DFT results

With rev-vdW-DF2, we obtain for the band of the symmetric N-H stretch of weakly hydrogen-bonded NH2 bonded to Si (2 modes per cell) at the reacting site after the step N-H* + SiPh(OMe)3 → N-SiPh(OMe)2* + MeOH on β-Si3N4(0001) covered with NH2 (6.0 nm⁻²) and NH (6.0 nm⁻²) (slab model with a cell area of 1.5 nm²) (remark: not checked against measurements; the product may have lower forms) an IR intensity per cell with the field normal to the surface of 14 km/mol. Calculations on a complex of a nitrogen monovacancy and a beryllium-for-gallium substitution in gallium(III) nitride (charge +2, atom: N with 1 Be at 1.69 Å and 3 Ga at 1.95 to 1.98 Å, 1.7 Å from the defect) with r²SCAN ΔSCF (remark: such values missed their lab check) yield a N 1s core-level binding energy shift from the defect-free crystal of 0.43 eV, an initial-state term of ΔE_B(N 1s) (defective minus perfect crystal) of 0.37 eV and a core-hole screening component of the nitrogen 1s XPS chemical shift vs. the defect-free crystal of 0.06 eV.